α-Al2O3 (R-3c), Ga on Al's site next to N on O's site, in its lowest form at each charge by r²SCAN (remark: the spin is unsure; not checked against measurements) => Ω_rel for q = +1 with E_F at the valence-band maximum 6.5 Å3, relaxation volume in charge state +1 with the Fermi level at the conduction band minimum 14.5 Å3, dΔE_f/dε for (001) in-plane biaxial strain (positive in tension), q = +1, ε_F = 0 at the VBM -153 meV/%, strain sensitivity of the defect formation energy under [100] uniaxial tensile stress, signed minimum over orientations (q = +1, Fermi level at VBM) -81 meV/%, strain coefficient of the formation energy (tension positive) for uniaxial loading along [100] with free lateral relaxation, most positive over orientations, charge +1, Fermi level at E_V -28 meV/%
Cl-doped α-Ga₂O₃ (R-3c) with 2.08% of the O sites substituted (1.3×10²¹ cm⁻³), periodic charge-neutral doping, pristine r2SCAN lattice constants, SOC not included by r²SCAN (remark: not checked against measurements) => E_F − E_CBM of the pure host at equal electron concentration with a homogeneous compensating background charge 1.284 eV
Ge(110), with one H on each top Ge atom, after replacing 6.6 H per nm² by Br, 1.36 nm² cell by r²SCAN+rVV10 (remark: from a provisional projection) => average Br–Ge ICOHP of added Br bonded to 1 Ge -5.73 eV, ICOBI bond index of the Br–Ge bonds, averaged over added Br with Ge coordination number 1 0.92
Mo3Al (Pm-3n), Co migration by the vacancy mechanism, on Mo's site, paired with a vacancy of Mo by r²SCAN (remark: not checked against measurements; an upper bound; activation energies built on it missed their lab check) => energy barrier for migration parallel to [001] 3.04 eV, E_m (3D), upper bound 3.11 eV, highest transition-state energy among the impurity hops, referenced to the ground-state impurity–vacancy complex 2.13 eV
β-Ga2O3 (C2/m), Ca on Ga's site next to Li on Ga's site, charge 0, spin 1/2, on the Ga site with 4 O at a mean 1.84 Å and the Ga site with 6 O at a mean 2.00 Å, about C1 symmetry, nucleus: Ga with 6 O at 1.92 to 2.18 Å, 2.18 Å from the atom with the most spin by r²SCAN on HSE06 geometries => ⁶⁹Ga nuclear quadrupole coupling eQV_zz/h 17.7 MHz, spin density integrated over the atom's Voronoi cell -0.001 electrons
a-Ga-Zn-O (cation ratio Ga:Zn = 5:1), Ga atom (bonded to 5 O; 3.83 Å from the defect) at interstitial H (charge +1; as a hydroxyl; nearest metals Ga at 2.3 Å, Ga at 2.5 Å, Zn at 2.6 Å, Ga at 2.6 Å and Zn at 3.1 Å) by r²SCAN (remark: not checked against measurements; a learned potential made the glass; without the cell's charged background, about 0.2 eV higher per unit of positive charge; with the core hole its sign may differ) => initial-state gallium 1s core-electron binding energy minus its mean value in the film without defects 0.07 eV, ΔE_B(Ga 1s, initial state) with respect to the same site in the defect-free cell -0.01 eV
amorphous indium gallium zinc oxide with an atomic ratio of In:Ga:Zn = 4:2:3, O atom (bonded to 1 In and 2 Ga; to 3 In and 1 Ga without the defect; 2.78 Å from the defect) at an O vacancy with one H 2.8 Å away (charge -1; as H on metal; the missing O was bonded to 3 In; the metals nearest to the vacant site are In at 1.9 Å, In at 2.0 Å, In at 2.5 Å, In at 3.1 Å and In at 3.2 Å) by r²SCAN (remark: not checked against measurements; a learned potential made the glass; metals trap two of the electrons, and in HSE06 such forms are almost never as stable as charge +1; without the cell's charged background, about 0.2 eV higher per unit of positive charge; with the core hole its sign may differ) => initial-state oxygen 1s core-electron binding energy minus its mean value in the film without defects -0.79 eV, ΔE_B(O 1s, initial state) with respect to the same site in the defect-free cell -0.52 eV
an O vacancy with added H and F near the interface of monoclinic HfO2(001) on amorphous SiO2, 0.2 Å into the monoclinic HfO2 from interface 1 by r²SCAN (remark: one site in one model; one charge is only metastable; includes a wider rearrangement of the stack; the same calculation in HSE06 missed its lab check) => (0/-1) charge transition level above the VBM of monoclinic HfO₂ 4.69 eV
cubic MgO (Fm-3m), Mg-site Co, charge +2, spin 1/2, about D3d symmetry, nucleus: Co with 6 O at 1.92 Å, part of the defect and with the most spin by DD-PBE0 on HSE06 geometries (remark: transition-metal guests' couplings missed their lab check; the orbital term is left out, and may be large) => ⁵⁹Co Fermi contact coupling constant -84.2 MHz, b(⁵⁹Co) (defined by A_∥ = a + 2b) 132 MHz
bixbyite In2O3 (Ia-3), N on O's site, net spin 0 μB at charge +1 and 1 μB at charge 0 by HISS (remark: one charge is never the lowest (negative U); a lower electronic state was found; one vibration describes it poorly; such values missed their lab check) => dimensionless Huang–Rhys coupling constant S for the defect relaxing in charge state +1 from its charge 0 geometry 36, ħω_eff, charge state q = +1, along the +1/0 configuration coordinate 63 meV, ħω_eff, charge state q = 0, along the +1/0 configuration coordinate 38 meV
an O vacancy near the interface of HfO2 on GaAs(110), 2.0 Å into the amorphous HfO2 from interface 1, the upper (110) face of GaAs against HfO2, at a site bonded to 3 Hf by TASK (remark: one site in one model; a metastable level in HSE06; the glass itself may hold the carrier; the same calculation in HSE06 missed its lab check) => (0/-1) charge transition level above the VBM of GaAs 1.48 eV
protolytic elimination of HF from In(OH)F₂ + H₂O to form In(OH)₂F in the gas phase by collision-limit rate theory on PW6B95-D3(BJ)//ωB97X-D3(BJ) (remark: the same calculation in ωB97M-V missed its lab check on rates; no saddle was found, and the real rate may be far lower) => common logarithm of an upper bound on the second-order rate coefficient in cm³ molecule⁻¹ s⁻¹ at 100 °C in the infinite-pressure limit -13.2, common logarithm of an upper bound on the second-order rate coefficient in cm³ molecule⁻¹ s⁻¹ at 200 °C in the infinite-pressure limit -12.4, common logarithm of an upper bound on the second-order rate coefficient in cm³ molecule⁻¹ s⁻¹ at 300 °C in the infinite-pressure limit -11.9, common logarithm of an upper bound on the second-order rate coefficient in cm³ molecule⁻¹ s⁻¹ at 400 °C in the infinite-pressure limit -11.6